First-principles data

Q: What does PBEsol on HSE06 geometries give for the oxygen vacancy (V<sub>O</sub>) in bixbyite In<sub>2</sub>O<sub>3</sub> (charge +1, spin 1/2, about C1 symmetry, nucleus: In with 5 O at 2.11 to 2.16 Å, 4.06 Å from the atom with the most spin) (remark: probably depends on the cell's size; the isotropic part lacks core polarization)?
A: The A<sub>iso</sub>(¹¹⁵In) is 492 MHz and the anisotropic ¹¹⁵In hyperfine interaction constant b (A∥ = a + 2b) is 7.34 MHz.

Task: estimate the PBEsol on HSE06 geometries result for a vacancy of Zn next to a vacancy of Zn in InGaZnO4 (P2/m) (Ga and Zn ordered in rows, charge -1, spin 1/2, about C1 symmetry, nucleus: In with 5 O at 2.09 to 2.18 Å, 3.23 Å from the atom with the most spin) (remark: the isotropic part lacks core polarization).
Answer: A<sub>iso</sub>(¹¹⁵In) -3.34 MHz and anisotropic ¹¹⁵In hyperfine interaction constant b (A∥ = a + 2b) 1.03 MHz